First-principles data

compound & space group & system & functional & remark & result \\
\hline
Ni2ZnGe & Fm-3m & no spin & DFT (r2SCAN) & - & formation energy -0.21 eV/atom \\
orthorhombic Cd$_2$TeSe & Pna2$_1$, No. 33 & - & hybrid DFT (HSE06) & - & formation energy -0.67 eV/atom \\
cubic Be$_7$C$_2$N$_2$ & Fd-3m, No. 227 & (110) slab & DFT (r2SCAN) & may be polar & surface energy 2.13 J/m2 \\
monoclinic Be$_9$Al$_{22}$Si$_9$As$_{40}$ & P2, No. 3 & gallium-for-silicon substitution & a hydrogen-like model (on r2SCAN's band mass) & a hydrogen-like estimate & Ga's acceptor level above the valence-band top 0.07 eV; defect's deepest level, from the nearer band edge 0.07 eV \\
monoclinic Zn$_2$Al$_2$Te$_5$ & P2$_1$, No. 4 & - & HSEsol & - & formation energy -0.57 eV/atom \\
HfTa2Co2CuInSn2 & Amm2 & (010) surface & DFT (r2SCAN) & - & work function 4.20 eV \\
rhombohedral CsLa$_2$ThSb$_2$Te$_2$ & R-3m, No. 166 & - & r2SCAN+rVV10 & - & volume 37.6 Å³/atom \\
rhombohedral KBa$_{23}$Bi$_{15}$O$_{60}$(SO$_4$) & R3m, No. 160 & - & DFT (r2SCAN) & - & density 6.42 g/cm³; energy above competing phases 98 meV/atom; cohesive energy 4.50 eV/atom \\
orthorhombic K$_6$Ir$_2$O$_9$ & Pmmn, No. 59 & - & DFT (r2SCAN) & - & bulk modulus 37 GPa \\
hexagonal WSi$_2$N$_4$ & P6$_3$/mmc, No. 194 & - & r2SCANh & - & magnetic moment 0.00 μB/atom \\
triclinic As$_{23}$Te$_2$S$_{24}$Br$_{23}$ & P1, No. 1 & - & HSE06+D3 & - & computed band gap with spin-orbit coupling 1.57 eV; density 4.32 g/cm³; energy above competing phases 18 meV/atom \\
tetragonal GeTeSe & P-4, No. 81 & - & hybrid DFT (HSE06) & - & computed band gap 1.39 eV \\
monoclinic sodium silicide & C2/c, No. 15 & - & r2SCAN+rVV10 & - & formation energy -0.06 eV/atom \\
rhombohedral LiAlTi$_2$O$_6$ & R3, No. 146 & - & DFT (r2SCAN) & - & formation energy -3.17 eV/atom \\
trigonal Pd$_9$B & P-31m, No. 162 & - & DFT (r2SCAN) & - & density 11.24 g/cm³; energy above competing phases 12 meV/atom; cohesive energy 4.44 eV/atom; states at Fermi level 1.19 per eV per atom \\
trigonal Ti$_2$Cd$_2$N & P-3m1, No. 164 & - & DFT (r2SCAN) & - & formation energy -0.91 eV/atom \\
IrPt6CuSi4 & P-43m & - & OFR2 & - & computed band gap 0.00 eV \\
tetragonal BeGa$_2$SiAs$_4$ & I-4, No. 82 & - & DFT (r2SCAN) & - & volume 20.7 Å³/atom \\
monoclinic BeB$_{12}$H$_{12}$ & C2/c, No. 15 & - & HSEsol & - & magnetic moment 0.00 μB/atom \\
orthorhombic Ga$_4$SnO$_7$ & Pmn2$_1$, No. 31 & - & DFT (r2SCAN) & - & shear modulus 26 GPa; Young's modulus 64 GPa \\
triclinic FeSi$_{15}$H$_{14}$ & P1, No. 1 & - & DFT (r2SCAN) & - & bulk modulus 25 GPa \\
Zn2GaO2(BO3) & Pbam & - & hybrid DFT (HSE06) & - & formation energy -1.92 eV/atom \\
monoclinic Mg$_4$Ta$_6$Mo$_6$Ag$_2$C$_9$ & C2/m, No. 12 & - & r2SCAN-L & - & volume 13.7 Å³/atom \\
β-alumina-type KGa$_{11}$O$_{17}$ & - & - & DFT (r2SCAN) & - & volume 12.0 Å³/atom \\
orthorhombic Ba$_2$SrLa$_2$Cu$_2$Ti$_3$O$_{15}$ & Pma2, No. 28 & neutral oxygen monovacancy & r2SCAN+U & - & change of the net moment by a vacancy 0.18 μB \\
full-Heusler Ni2HfSn & Fm-3m & - & DFT (r2SCAN) & - & bulk modulus 170 GPa \\
rhombohedral Nb$_6$Ni$_{16}$Ge$_3$As$_4$ & R-3m, No. 166 & - & DFT (r2SCAN) & - & Young's modulus 212 GPa \\
monoclinic Ca$_8$Ni$_{15}$O$_{20}$(PO$_6$)(O$_2$)$_7$ & Pm, No. 6 & - & r2SCAN+U & - & shear modulus 34 GPa; Young's modulus 92 GPa \\
orthorhombic magnesium gallate & Imma, No. 74 & - & hybrid DFT (HSE06) & - & computed band gap 4.60 eV \\
monoclinic Pd$_2$Te$_3$S & Cm, No. 8 & - & r2SCAN+rVV10 & - & volume 22.9 Å³/atom \\
tetragonal RhZnAl$_2$ & P4/mmm, No. 123 & (110) slab & DFT (r2SCAN) & - & work function 4.58 eV \\
tetragonal Ta$_8$SbSe & P4, No. 75 & - & r2SCAN, with faces that a learned potential relaxed and DFT didn't & - & formation energy of a 5 nm particle, from slabs that a learned potential relaxed and DFT didn't 0.072 eV per atom \\